Relaxed structures from a DFT study of interstitial B at the C core of the basal 90° Shockley partial in SiC (P63mc)

They can include metastable forms and reference structures, such as a clean host or a free molecule. Learned potentials proposed many of the starting structures, and made any amorphous part.

The defect in the dipole's cell (BC448Si448, charge +1), relaxed in r2SCAN:
897
Lattice="19.5304 -20.1947 -1.4829 17.7455 20.1947 1.5496 0 0 12.3107" pbc="T T T"
C 19.078 -17.972 -0.009
Si 20.877 -17.347 -0.001
C 20.969 -15.453 0.013
C 15.681 -15.423 -0.003
Si 17.456 -14.8 0.006
Si 22.764 -14.828 0.021
C 17.496 -12.908 0.021
C 22.809 -12.923 0.036
Si 15.735 -12.273 0.018
Si 21.038 -12.289 0.031
C 10.429 -10.401 0.023
C 15.738 -10.396 0.031
C 21.053 -10.394 0.042
Si 13.967 -9.775 0.03
Si 19.275 -9.764 0.04
C 8.651 -7.928 0.012
C 13.951 -7.9 0.042
Si 10.422 -7.327 0.031
Si 15.712 -7.269 0.046
C 10.419 -5.47 0.042
C 31.805 -5.325 0.033
Si 6.923 -4.827 0.004
Si 12.168 -4.826 0.046
Si 28.179 -4.587 0.036
C 6.972 -2.953 -0.007
C 33.719 -2.817 0.008
C 28.169 -2.607 0.003
Si 10.405 -2.381 0.046
Si 5.271 -2.245 -0.037
Si 31.956 -2.156 -0.011
Si 26.382 -12.322 0.051
C 26.397 -10.404 0.054
Si 24.619 -9.755 0.052
C 19.259 -7.868 0.051
C 24.618 -7.836 0.062
C 29.97 -7.836 0.052
Si 21.03 -7.236 0.059
Si 26.401 -7.188 0.064
C 15.675 -5.392 0.06
C 20.984 -5.343 0.074
C 26.387 -5.263 0.075
Si 17.422 -4.739 0.069
Si 22.751 -4.699 0.084
C 12.148 -2.957 0.057
C 17.334 -2.848 0.084
C 22.643 -2.802 0.11
Si 15.551 -2.239 0.084
Si 20.82 -2.191 0.099
Si 26.234 -2.082 0.121
C 15.407 -0.35 0.098
C 20.611 -0.306 0.116
Si 13.615 0.268 0.103
Si 18.809 0.32 0.1
Si 24.056 0.373 0.175
C 25.846 -0.223 0.283
C 29.611 -0.2 1.31
C 7.951 -0.412 1.433
Si 31.396 0.389 1.434
Si 18.227 -17.332 1.531
C 18.316 -15.442 1.544
Si 14.829 -14.77 1.536
Si 7.773 -7.321 1.547
C 7.787 -5.46 1.538
C 4.391 -2.876 1.504
C 30.987 -2.765 1.538
Si 7.849 -2.303 1.511
Si 2.665 -2.215 1.496
Si 34.646 -2.19 1.544
Si 29.204 -2.061 1.503
C 2.823 -0.319 1.478
C 34.84 -0.294 1.515
Si 4.612 0.3 1.474
Si 36.646 0.332 1.532
C 4.882 2.187 1.488
C 31.576 2.276 1.509
Si 6.726 2.783 1.495
Si 33.35 2.885 1.526
Si 28.164 3.035 1.523
C 6.795 4.684 1.519
C 28.178 4.879 1.543
Si 29.947 5.463 1.543
C 8.629 7.208 1.549
C 12.203 9.764 1.548
Si 10.427 10.424 1.542
C 15.794 12.303 1.536
C 21.097 12.29 1.545
Si 17.577 12.928 1.537
Si 22.869 12.901 1.549
Si 12.237 12.963 1.531
C 17.63 14.821 1.522
C 22.899 14.777 1.536
Si 14.089 15.477 1.513
Si 19.419 15.451 1.522
C 19.525 17.348 1.502
Si 17.782 17.992 1.496
C 23.637 -15.467 1.563
Si 20.1 -14.812 1.553
C 14.853 -12.89 1.554
C 20.146 -12.914 1.567
C 25.48 -12.945 1.588
Si 13.09 -12.262 1.553
Si 18.381 -12.284 1.563
Si 23.706 -12.297 1.579
C 13.087 -10.397 1.565
C 18.39 -10.397 1.575
C 23.724 -10.392 1.588
Si 11.313 -9.788 1.562
Si 16.617 -9.767 1.573
Si 21.943 -9.759 1.585
Si 27.29 -9.758 1.596
C 11.304 -7.924 1.569
C 16.599 -7.88 1.586
C 21.934 -7.855 1.596
C 27.296 -7.828 1.6
Si 13.062 -7.292 1.581
Si 18.363 -7.249 1.593
Si 23.711 -7.217 1.602
Si 29.078 -7.184 1.589
C 13.036 -5.42 1.597
C 18.316 -5.362 1.609
C 23.675 -5.315 1.618
C 29.09 -5.246 1.576
Si 9.544 -4.844 1.573
Si 14.786 -4.777 1.601
Si 20.073 -4.719 1.617
Si 25.452 -4.655 1.623
Si 30.918 -4.67 1.568
C 9.562 -2.972 1.59
C 14.717 -2.9 1.616
C 19.968 -2.825 1.637
Si 12.938 -2.322 1.611
Si 18.164 -2.208 1.631
C 12.917 -0.485 1.623
C 17.978 -0.321 1.646
Si 9.734 0.175 1.61
Si 16.171 0.301 1.649
C 10.336 2.023 1.596
C 15.956 2.192 1.618
C 21.263 2.231 1.628
C 26.43 2.399 1.626
Si 12.238 2.662 1.599
Si 17.716 2.835 1.616
Si 22.993 2.886 1.629
C 12.201 4.605 1.578
C 17.622 4.722 1.595
C 22.928 4.768 1.603
Si 8.609 5.275 1.552
Si 14 5.294 1.583
Si 19.384 5.367 1.596
Si 24.666 5.445 1.591
C 13.981 7.213 1.567
C 19.342 7.259 1.579
C 24.647 7.313 1.578
C 29.953 7.329 1.561
Si 12.197 7.846 1.561
Si 17.558 7.876 1.573
Si 22.871 7.907 1.579
Si 28.18 7.937 1.563
C 17.549 9.767 1.558
C 22.858 9.779 1.566
Si 15.773 10.4 1.551
Si 21.088 10.404 1.56
Si 26.399 10.402 1.568
C 25.364 -2.751 1.657
Si 23.504 -2.162 1.653
C 23.239 -0.28 1.701
Si 21.44 0.34 1.66
Si 26.619 0.555 1.845
Si 28.813 0.561 2.786
C 6.983 -2.963 3.036
Si 5.281 -2.254 3.039
C 5.428 -0.355 3.011
C 32.188 -0.265 3.003
Si 7.21 0.238 2.959
Si 2.003 0.321 3.021
Si 34.005 0.351 3.048
C 2.203 2.213 3.025
C 29.004 2.398 3.042
Si 4.018 2.833 3.032
Si 30.762 2.954 3.048
C 16.869 17.36 3.04
C 19.075 -17.97 3.071
Si 20.874 -17.343 3.081
C 15.678 -15.422 3.075
C 20.967 -15.45 3.092
Si 17.455 -14.799 3.084
Si 22.762 -14.824 3.102
C 17.494 -12.908 3.099
C 22.808 -12.92 3.115
Si 15.734 -12.273 3.096
Si 21.037 -12.287 3.11
Si 26.383 -12.32 3.132
C 10.429 -10.4 3.098
C 15.736 -10.396 3.109
C 21.052 -10.393 3.12
C 26.397 -10.402 3.133
Si 13.965 -9.773 3.106
Si 19.275 -9.763 3.118
Si 24.619 -9.754 3.13
C 8.65 -7.931 3.088
C 13.948 -7.897 3.118
C 19.26 -7.868 3.13
C 24.618 -7.837 3.139
C 29.97 -7.836 3.129
Si 10.419 -7.324 3.103
Si 15.708 -7.265 3.127
Si 21.031 -7.236 3.137
Si 26.4 -7.189 3.141
C 10.407 -5.467 3.113
C 15.665 -5.386 3.144
C 31.803 -5.323 3.111
Si 6.925 -4.831 3.065
Si 12.141 -4.8 3.133
Si 17.412 -4.735 3.148
Si 28.179 -4.593 3.112
C 33.712 -2.814 3.087
C 28.166 -2.613 3.078
Si 31.946 -2.159 3.067
C 7.586 2.122 3.051
C 13.223 2.142 3.148
C 34.183 2.239 3.067
Si 9.472 2.684 3.137
Si 15.012 2.8 3.141
C 9.499 4.615 3.111
C 14.929 4.692 3.125
C 20.285 4.741 3.139
C 25.55 4.841 3.133
C 30.807 4.822 3.078
Si 5.912 5.337 3.061
Si 11.302 5.266 3.112
Si 16.706 5.344 3.127
Si 22.035 5.391 3.137
Si 27.303 5.48 3.091
C 11.304 7.198 3.099
C 16.668 7.243 3.112
C 22 7.275 3.12
C 27.297 7.338 3.101
Si 9.525 7.85 3.09
Si 14.878 7.857 3.103
Si 20.221 7.888 3.115
Si 25.522 7.929 3.112
C 9.534 9.776 3.082
C 14.878 9.76 3.089
C 20.207 9.771 3.1
C 25.514 9.789 3.107
Si 13.101 10.404 3.084
Si 18.435 10.402 3.094
Si 23.74 10.403 3.103
C 13.121 12.319 3.072
C 18.451 12.297 3.078
C 23.744 12.278 3.09
Si 14.913 12.937 3.071
Si 20.227 12.92 3.081
C 14.963 14.835 3.056
C 20.273 14.807 3.067
Si 22.05 15.426 3.071
Si 16.764 15.461 3.057
C 20.985 -5.343 3.152
C 26.387 -5.265 3.153
Si 22.752 -4.699 3.162
C 12.083 -2.908 3.151
C 17.309 -2.842 3.164
C 22.646 -2.801 3.19
Si 10.306 -2.357 3.194
Si 15.513 -2.231 3.162
Si 20.821 -2.19 3.178
Si 26.237 -2.094 3.195
C 15.296 -0.345 3.18
C 20.617 -0.304 3.197
Si 13.43 0.264 3.212
Si 18.812 0.322 3.18
Si 24.051 0.379 3.246
C 18.625 2.214 3.157
C 23.877 2.266 3.176
Si 20.371 2.856 3.161
Si 25.572 2.985 3.155
C 25.855 -0.225 3.348
C 9.76 -0.549 3.482
C 8.213 -0.553 4.272
C 29.521 -0.195 4.401
Si 31.386 0.405 4.526
Si 18.225 -17.33 4.609
C 23.638 -15.466 4.642
C 18.314 -15.44 4.622
Si 14.829 -14.77 4.616
Si 20.098 -14.81 4.631
C 14.852 -12.89 4.632
C 20.145 -12.913 4.645
Si 13.089 -12.261 4.63
Si 18.38 -12.283 4.641
C 13.086 -10.397 4.641
Si 11.313 -9.788 4.638
C 11.302 -7.923 4.642
Si 7.767 -7.331 4.624
C 7.778 -5.475 4.613
Si 30.916 -4.669 4.646
C 4.404 -2.879 4.581
C 30.978 -2.757 4.617
Si 7.864 -2.383 4.562
Si 2.677 -2.216 4.575
Si 34.644 -2.19 4.623
Si 29.184 -2.078 4.588
C 2.849 -0.319 4.561
C 34.839 -0.294 4.591
Si 4.654 0.299 4.555
Si 36.642 0.333 4.613
C 4.887 2.191 4.573
C 31.565 2.282 4.589
Si 6.729 2.786 4.586
Si 33.349 2.888 4.605
Si 28.172 3.029 4.598
C 6.796 4.687 4.605
C 28.178 4.872 4.622
Si 8.611 5.281 4.642
Si 29.947 5.461 4.621
C 8.629 7.212 4.631
C 13.99 7.228 4.646
C 29.952 7.327 4.639
Si 12.2 7.849 4.636
Si 17.557 7.876 4.648
Si 28.181 7.938 4.64
C 12.203 9.765 4.624
C 17.548 9.767 4.633
C 22.859 9.777 4.642
Si 10.427 10.425 4.619
Si 15.772 10.399 4.626
Si 21.088 10.403 4.637
Si 26.399 10.4 4.645
C 15.793 12.303 4.612
C 21.097 12.288 4.622
Si 17.576 12.927 4.614
Si 22.869 12.898 4.626
Si 12.237 12.964 4.608
C 17.629 14.82 4.6
C 22.9 14.772 4.613
Si 19.417 15.449 4.603
Si 14.087 15.479 4.591
C 19.519 17.346 4.589
Si 17.778 17.992 4.579
C 17.949 19.889 4.562
C 25.481 -12.946 4.668
Si 23.706 -12.297 4.658
C 18.389 -10.396 4.653
C 23.724 -10.392 4.666
Si 16.617 -9.766 4.651
Si 21.943 -9.758 4.662
Si 27.29 -9.757 4.674
C 16.598 -7.879 4.663
C 21.935 -7.854 4.674
C 27.296 -7.827 4.678
Si 13.059 -7.287 4.654
Si 18.362 -7.247 4.669
Si 23.712 -7.217 4.68
Si 29.078 -7.185 4.667
C 13.026 -5.413 4.668
C 18.314 -5.36 4.683
C 23.677 -5.315 4.696
C 29.09 -5.246 4.654
Si 9.543 -4.891 4.668
Si 14.765 -4.754 4.678
Si 20.072 -4.719 4.692
Si 25.455 -4.656 4.702
C 9.555 -3.061 4.716
C 14.668 -2.861 4.695
C 19.963 -2.824 4.711
C 25.373 -2.748 4.737
Si 12.876 -2.26 4.706
Si 18.157 -2.205 4.702
Si 23.511 -2.163 4.732
C 17.962 -0.319 4.709
Si 16.146 0.305 4.707
Si 21.452 0.343 4.737
C 10.49 2.094 4.693
C 15.95 2.196 4.683
C 21.269 2.232 4.704
C 26.439 2.39 4.704
Si 12.294 2.758 4.683
Si 17.712 2.836 4.686
Si 22.998 2.889 4.708
C 12.232 4.66 4.658
C 17.62 4.724 4.67
C 22.93 4.769 4.68
Si 14.017 5.32 4.66
Si 19.383 5.368 4.672
Si 24.668 5.444 4.67
C 19.342 7.259 4.655
C 24.647 7.312 4.654
Si 22.872 7.906 4.655
C 12.567 -0.383 4.76
C 23.262 -0.278 4.782
Si 10.67 0.202 4.881
Si 26.568 0.561 4.887
Si 7.473 0.209 5.923
C 5.583 -0.356 6.031
Si 28.892 0.571 5.956
C 19.075 -17.969 6.147
Si 6.931 -4.84 6.145
C 7.003 -2.97 6.118
Si 5.315 -2.25 6.103
Si 31.949 -2.157 6.145
C 32.198 -0.263 6.07
Si 2.015 0.323 6.094
Si 34.008 0.352 6.12
C 7.669 2.107 6.095
C 2.206 2.215 6.103
C 34.182 2.24 6.144
C 28.994 2.399 6.134
Si 4.023 2.834 6.109
Si 30.766 2.957 6.139
Si 5.915 5.334 6.142
C 13.121 12.321 6.149
Si 14.913 12.937 6.148
C 14.962 14.836 6.134
C 20.276 14.806 6.145
Si 22.056 15.424 6.148
Si 16.763 15.46 6.136
C 16.866 17.359 6.119
Si 20.874 -17.341 6.155
C 15.679 -15.421 6.153
C 20.966 -15.449 6.169
Si 17.455 -14.798 6.162
Si 22.761 -14.824 6.179
C 17.494 -12.907 6.177
C 22.806 -12.921 6.192
Si 15.734 -12.272 6.174
Si 21.036 -12.287 6.187
Si 26.385 -12.32 6.209
C 10.43 -10.401 6.176
C 15.736 -10.396 6.185
C 21.052 -10.393 6.198
C 26.398 -10.402 6.211
Si 13.965 -9.773 6.182
Si 19.275 -9.763 6.195
Si 24.619 -9.754 6.208
C 8.65 -7.935 6.167
C 13.947 -7.896 6.19
C 19.26 -7.867 6.206
C 24.619 -7.836 6.217
C 29.97 -7.834 6.207
Si 10.423 -7.339 6.186
Si 15.706 -7.26 6.2
Si 21.031 -7.236 6.213
Si 26.401 -7.189 6.22
C 10.417 -5.491 6.203
C 15.662 -5.378 6.212
C 20.985 -5.343 6.228
C 26.389 -5.265 6.231
C 31.803 -5.322 6.188
Si 12.149 -4.811 6.215
Si 17.411 -4.732 6.221
Si 22.752 -4.699 6.238
Si 28.182 -4.598 6.194
C 12.098 -2.929 6.246
C 17.308 -2.839 6.235
C 33.712 -2.814 6.164
C 28.175 -2.622 6.163
Si 15.513 -2.223 6.231
C 15.303 -0.337 6.239
Si 18.815 0.324 6.242
C 13.262 2.167 6.221
C 18.626 2.215 6.227
Si 9.544 2.686 6.21
Si 15.034 2.815 6.219
Si 20.372 2.857 6.235
C 9.523 4.621 6.19
C 14.943 4.706 6.203
C 20.286 4.742 6.215
C 25.553 4.839 6.209
C 30.804 4.822 6.159
Si 11.318 5.288 6.193
Si 16.715 5.352 6.205
Si 22.036 5.391 6.215
Si 27.304 5.481 6.171
C 11.308 7.211 6.179
C 16.674 7.249 6.19
C 22.001 7.275 6.196
C 27.297 7.338 6.178
Si 9.527 7.855 6.169
Si 14.884 7.866 6.182
Si 20.222 7.888 6.192
Si 25.522 7.928 6.19
C 9.535 9.78 6.16
C 14.88 9.766 6.168
C 20.208 9.771 6.177
C 25.514 9.788 6.185
Si 13.101 10.406 6.161
Si 18.436 10.403 6.17
Si 23.739 10.399 6.18
C 18.452 12.298 6.155
C 23.74 12.271 6.168
Si 20.228 12.919 6.158
C 22.647 -2.802 6.263
Si 10.329 -2.391 6.284
Si 20.823 -2.191 6.25
Si 26.26 -2.1 6.277
C 20.62 -0.305 6.264
Si 13.473 0.274 6.258
Si 24.078 0.389 6.326
C 23.884 2.268 6.254
Si 25.58 2.984 6.254
C 25.943 -0.217 6.438
C 9.928 -0.56 6.583
C 8.309 -0.548 7.362
C 29.608 -0.201 7.488
C 4.413 -2.873 7.644
Si 7.902 -2.377 7.638
Si 2.687 -2.213 7.642
C 2.889 -0.317 7.612
Si 4.721 0.295 7.585
Si 31.41 0.393 7.608
C 4.917 2.185 7.633
Si 6.771 2.755 7.645
C 17.956 19.89 7.636
Si 18.227 -17.33 7.685
C 23.641 -15.471 7.712
C 18.316 -15.44 7.7
Si 14.83 -14.77 7.695
Si 20.099 -14.811 7.708
C 14.854 -12.89 7.71
C 20.145 -12.913 7.723
C 25.481 -12.949 7.74
Si 13.091 -12.262 7.709
Si 18.38 -12.283 7.719
Si 23.707 -12.298 7.734
C 13.088 -10.398 7.719
C 18.39 -10.395 7.73
C 23.725 -10.393 7.743
Si 11.315 -9.793 7.718
Si 16.617 -9.766 7.727
Si 21.944 -9.759 7.74
C 11.307 -7.932 7.725
C 16.598 -7.878 7.736
Si 7.769 -7.333 7.703
Si 13.064 -7.296 7.732
Si 18.363 -7.248 7.744
Si 29.079 -7.184 7.746
C 7.785 -5.476 7.694
C 13.039 -5.427 7.745
C 29.092 -5.246 7.735
Si 30.92 -4.671 7.726
C 30.988 -2.765 7.697
Si 34.647 -2.19 7.699
Si 29.205 -2.071 7.668
C 34.843 -0.294 7.664
Si 36.645 0.334 7.686
C 31.573 2.279 7.668
Si 33.351 2.888 7.685
Si 28.163 3.038 7.701
C 6.812 4.668 7.675
C 12.248 4.672 7.736
C 17.628 4.728 7.747
C 28.178 4.879 7.701
Si 8.623 5.278 7.716
Si 14.03 5.331 7.738
Si 19.388 5.37 7.75
Si 24.668 5.444 7.748
Si 29.947 5.464 7.704
C 8.632 7.212 7.708
C 13.995 7.237 7.724
C 19.345 7.261 7.733
C 24.648 7.312 7.731
C 29.953 7.329 7.717
Si 12.204 7.856 7.715
Si 17.561 7.88 7.726
Si 22.871 7.905 7.733
Si 28.181 7.937 7.718
C 12.205 9.77 7.703
C 17.55 9.77 7.712
C 22.858 9.776 7.721
Si 10.428 10.428 7.698
Si 15.774 10.403 7.704
Si 21.088 10.402 7.715
Si 26.398 10.397 7.723
C 15.794 12.305 7.69
C 21.097 12.288 7.7
Si 17.578 12.928 7.691
Si 22.87 12.896 7.704
Si 12.237 12.965 7.685
C 17.63 14.821 7.677
C 22.904 14.77 7.69
Si 19.419 15.449 7.679
Si 14.088 15.478 7.669
C 19.523 17.345 7.663
Si 17.781 17.992 7.655
Si 27.29 -9.756 7.752
C 21.935 -7.854 7.751
C 27.296 -7.826 7.756
Si 23.712 -7.216 7.758
C 18.316 -5.361 7.757
C 23.678 -5.314 7.773
Si 9.554 -4.899 7.75
Si 14.776 -4.758 7.755
Si 20.074 -4.719 7.767
Si 25.455 -4.654 7.779
C 9.58 -3.068 7.807
C 14.696 -2.867 7.771
C 19.969 -2.825 7.784
C 25.373 -2.746 7.809
Si 12.918 -2.263 7.78
Si 18.166 -2.206 7.772
Si 23.513 -2.164 7.805
C 12.69 -0.375 7.816
C 17.983 -0.319 7.773
C 23.271 -0.279 7.848
Si 16.182 0.307 7.759
Si 21.454 0.343 7.805
C 10.544 2.085 7.772
C 15.968 2.2 7.757
C 21.267 2.232 7.779
C 26.435 2.397 7.795
Si 12.332 2.772 7.759
Si 17.723 2.84 7.762
Si 22.997 2.886 7.79
C 22.93 4.768 7.757
Si 10.839 0.191 7.97
Si 26.644 0.559 8.054
Si 28.835 0.56 8.997
C 5.564 -0.354 9.097
Si 7.457 0.197 9.051
C 19.08 -17.971 9.222
Si 20.879 -17.345 9.228
C 20.969 -15.452 9.244
C 15.681 -15.422 9.231
Si 17.456 -14.799 9.24
C 8.651 -7.932 9.247
Si 6.931 -4.833 9.218
C 6.999 -2.955 9.184
C 33.718 -2.817 9.242
C 28.171 -2.607 9.238
Si 5.307 -2.244 9.171
Si 31.956 -2.157 9.225
C 32.219 -0.266 9.152
Si 2.029 0.321 9.151
Si 34.016 0.35 9.199
C 7.691 2.093 9.184
C 2.212 2.213 9.17
C 34.187 2.24 9.222
C 29.009 2.404 9.21
Si 4.03 2.826 9.171
Si 30.765 2.955 9.217
C 30.808 4.824 9.236
Si 5.918 5.329 9.208
Si 9.528 7.857 9.245
C 9.535 9.781 9.237
C 14.881 9.769 9.246
Si 13.102 10.408 9.24
Si 18.436 10.403 9.249
C 13.121 12.322 9.227
C 18.453 12.298 9.234
C 23.741 12.272 9.246
Si 14.914 12.937 9.226
Si 20.229 12.921 9.235
C 14.964 14.835 9.211
C 20.279 14.808 9.221
Si 22.059 15.428 9.221
Si 16.764 15.46 9.212
C 16.869 17.359 9.194
Si 22.764 -14.828 9.252
C 17.495 -12.908 9.255
C 22.808 -12.923 9.268
Si 15.736 -12.273 9.252
Si 21.038 -12.288 9.264
Si 26.383 -12.321 9.283
C 10.43 -10.401 9.256
C 15.738 -10.396 9.263
C 21.053 -10.394 9.275
C 26.397 -10.402 9.287
Si 13.967 -9.776 9.26
Si 19.275 -9.763 9.272
Si 24.619 -9.754 9.285
C 13.952 -7.901 9.27
C 19.259 -7.867 9.283
C 24.619 -7.836 9.295
C 29.97 -7.835 9.286
Si 10.427 -7.341 9.267
Si 15.71 -7.265 9.277
Si 21.031 -7.236 9.291
Si 26.401 -7.187 9.298
C 10.428 -5.493 9.283
C 15.672 -5.384 9.288
C 20.985 -5.343 9.305
C 26.388 -5.262 9.309
C 31.805 -5.324 9.267
Si 12.171 -4.827 9.29
Si 17.42 -4.736 9.298
Si 22.752 -4.698 9.316
Si 28.18 -4.588 9.271
C 12.151 -2.956 9.319
C 17.33 -2.845 9.31
C 22.648 -2.801 9.338
Si 10.405 -2.391 9.342
Si 15.547 -2.229 9.303
Si 20.824 -2.191 9.326
C 15.387 -0.341 9.298
C 20.624 -0.305 9.338
Si 13.603 0.281 9.296
Si 18.818 0.322 9.317
C 13.293 2.173 9.298
C 18.626 2.214 9.308
C 23.875 2.264 9.334
Si 9.582 2.676 9.277
Si 15.057 2.824 9.297
Si 20.372 2.855 9.315
Si 25.57 2.984 9.33
C 9.532 4.616 9.263
C 14.954 4.713 9.281
C 20.286 4.741 9.293
C 25.549 4.843 9.289
Si 11.325 5.293 9.267
Si 16.723 5.356 9.283
Si 22.036 5.391 9.293
Si 27.301 5.482 9.251
C 11.31 7.215 9.255
C 16.677 7.253 9.268
C 22.001 7.275 9.275
C 27.297 7.34 9.256
Si 14.888 7.871 9.26
Si 20.222 7.889 9.271
Si 25.522 7.928 9.268
C 20.208 9.771 9.256
C 25.513 9.788 9.264
Si 23.739 10.399 9.259
Si 26.237 -2.082 9.358
Si 24.065 0.374 9.415
C 25.854 -0.223 9.524
C 10.313 -0.535 9.578
C 29.616 -0.197 10.553
C 4.411 -2.869 10.722
Si 2.681 -2.214 10.717
Si 29.206 -2.058 10.741
C 7.881 -0.528 10.702
C 2.867 -0.319 10.684
C 34.851 -0.294 10.742
Si 4.684 0.292 10.664
Si 31.402 0.388 10.677
C 4.903 2.182 10.704
C 31.578 2.276 10.745
Si 6.748 2.766 10.71
C 6.804 4.675 10.742
Si 14.09 15.477 10.747
C 19.528 17.347 10.733
Si 17.785 17.993 10.728
C 17.966 19.89 10.703
Si 18.23 -17.332 10.762
C 23.64 -15.472 10.79
C 18.317 -15.442 10.777
Si 14.829 -14.771 10.771
Si 20.101 -14.813 10.785
C 14.854 -12.89 10.787
C 20.147 -12.915 10.8
C 25.481 -12.948 10.817
Si 13.091 -12.262 10.786
Si 18.381 -12.284 10.796
Si 23.707 -12.299 10.811
C 13.089 -10.398 10.798
C 18.391 -10.397 10.808
C 23.724 -10.393 10.82
Si 11.315 -9.791 10.798
Si 16.618 -9.768 10.805
Si 21.943 -9.759 10.818
Si 27.29 -9.757 10.829
C 11.308 -7.929 10.807
C 16.6 -7.881 10.815
C 21.934 -7.855 10.829
C 27.296 -7.827 10.833
Si 7.767 -7.325 10.781
Si 13.069 -7.301 10.812
Si 18.364 -7.249 10.823
Si 23.711 -7.216 10.836
Si 29.078 -7.183 10.823
C 7.776 -5.463 10.775
C 13.051 -5.435 10.824
C 18.318 -5.362 10.837
C 29.091 -5.244 10.811
Si 9.544 -4.887 10.81
Si 14.791 -4.769 10.832
Si 20.075 -4.72 10.847
Si 30.919 -4.669 10.802
C 9.546 -3.044 10.838
C 14.736 -2.882 10.847
C 30.99 -2.764 10.773
Si 7.812 -2.404 10.754
Si 12.976 -2.285 10.846
Si 34.651 -2.19 10.776
B 9.35 -0.489 10.849
Si 16.196 0.303 10.85
Si 36.652 0.332 10.759
C 10.596 2.11 10.84
C 15.963 2.195 10.846
Si 12.36 2.809 10.833
Si 17.721 2.837 10.847
Si 33.351 2.886 10.762
Si 28.165 3.034 10.767
C 12.26 4.69 10.813
C 17.626 4.726 10.828
C 22.927 4.768 10.836
C 28.178 4.879 10.778
Si 8.615 5.281 10.78
Si 14.037 5.338 10.815
Si 19.387 5.368 10.829
Si 24.665 5.446 10.826
Si 29.947 5.463 10.779
C 8.63 7.213 10.781
C 13.998 7.239 10.8
C 19.344 7.26 10.812
C 24.646 7.314 10.81
C 29.953 7.329 10.795
Si 12.203 7.852 10.795
Si 17.56 7.879 10.807
Si 22.871 7.906 10.812
Si 28.181 7.937 10.797
C 12.205 9.768 10.782
C 17.55 9.769 10.791
C 22.858 9.777 10.8
Si 10.428 10.427 10.776
Si 15.773 10.401 10.785
Si 21.088 10.404 10.793
Si 26.398 10.399 10.802
C 15.794 12.304 10.769
C 21.098 12.29 10.778
Si 17.578 12.928 10.769
Si 22.87 12.9 10.781
Si 12.238 12.964 10.765
C 17.632 14.821 10.754
C 22.904 14.777 10.766
Si 19.421 15.451 10.754
C 23.675 -5.315 10.851
Si 25.452 -4.653 10.857
C 19.973 -2.826 10.863
C 25.364 -2.75 10.891
Si 18.172 -2.209 10.854
Si 23.505 -2.16 10.886
C 12.93 -0.392 10.863
C 17.993 -0.322 10.859
C 23.239 -0.28 10.934
Si 11.234 0.269 10.944
Si 21.442 0.34 10.891
C 21.261 2.231 10.86
C 26.432 2.396 10.866
Si 22.993 2.884 10.866
Si 26.627 0.551 11.106
Si 28.827 0.554 12.048
C 10.255 -0.533 12.243
C 5.413 -0.348 12.244
C 32.22 -0.266 12.227
Si 7.196 0.239 12.23
Si 2.017 0.319 12.234
C 2.209 2.21 12.249
Si 34.015 0.349 12.274
C 7.609 2.117 12.252
C 34.19 2.239 12.299
C 29.005 2.4 12.282
Si 9.51 2.683 12.322
Si 4.024 2.825 12.251
Si 30.763 2.951 12.287
C 9.508 4.616 12.323
C 30.808 4.822 12.313
Si 5.915 5.331 12.284
Si 11.309 5.275 12.345
Si 27.3 5.482 12.325
C 11.305 7.203 12.333
C 16.672 7.247 12.347
C 27.296 7.34 12.334
Si 9.525 7.852 12.322
Si 14.882 7.862 12.342
Si 20.221 7.889 12.349
Si 25.521 7.929 12.346
C 9.535 9.777 12.315
C 14.879 9.763 12.327
C 20.208 9.772 12.334
C 25.513 9.789 12.342
Si 13.102 10.405 12.319
Si 18.436 10.403 12.328
Si 23.739 10.402 12.336
C 13.122 12.319 12.305
C 18.453 12.299 12.312
C 23.74 12.275 12.324
Si 14.914 12.937 12.305
Si 20.229 12.922 12.314
C 14.965 14.835 12.289
C 20.278 14.81 12.298
Si 22.058 15.43 12.299
Si 16.765 15.46 12.289
C 16.872 17.359 12.27
C 13.263 2.144 12.389
C 18.623 2.212 12.391
C 23.873 2.264 12.41
Si 15.038 2.811 12.387
Si 20.369 2.855 12.394
Si 25.569 2.984 12.397
C 14.941 4.7 12.361
C 20.284 4.74 12.373
C 25.548 4.843 12.365
Si 16.715 5.349 12.364
Si 22.035 5.391 12.371
C 22 7.275 12.353
C 17.957 19.889 13.784
